{"compound": "SiGe", "space_group": "P63/mmc", "method": "DFT (LDA)", "polycrystalline longitudinal sound velocity [km/s]": 5.114, "isotropic aggregate VS [km/s]": 2.566, "Debye temperature derived from elastic moduli [K]": 331.6}
{"compound": "AlGaN2", "space_group": "P3m1", "method": "PET-OMat-S (machine-learned potential)", "E_form [eV atom⁻¹]": -1.0}
{"compound": "MgPb intermetallic", "space_group": "P4/mmm, No. 123", "system": "+2.4% biaxial strain in the (001) plane", "method": "DFT-PBE", "mean atomic volume [A^3/atom]": 26}
{"compound": "CrNbO4 (chromium niobate)", "space_group": "I-4m2, No. 119", "method": "vdW-DF-C09", "magnetic moment [μB/atom]": 0.5}
{"compound": "SrCaNCl", "space_group": "R3m, No. 160", "system": "+3.6% biaxial strain in the (0001) plane, other dimensions held", "method": "PET-OMAD-S (machine-learned potential)", "E(ε) − E(0) [meV atom⁻¹]": 21.52, "⟨σ∥⟩ (tension positive) [GPa]": 4.407}
{"compound": "V2MoO6 (vanadium molybdenum oxide)", "space_group": "P42/mnm, No. 136", "method": "DFT-r2SCAN", "magnetic moment [μB/atom]": 0.2}
{"compound": "KAlTi2O6 (potassium aluminum titanium oxide)", "space_group": "Pmm2, No. 25", "method": "SevenNet-0 (machine-learned potential)", "remark": "doubtful: it relaxed to a cell whose proportions differ from the given one's by over 8%", "E_form [eV atom⁻¹]": -2.8}
{"compound": "Mo2Co intermetallic", "space_group": "Fm-3m, No. 225", "method": "DFT (LDA)", "remark": "not the ground state; doubtful", "magnetic moment [μB/atom]": 0.0}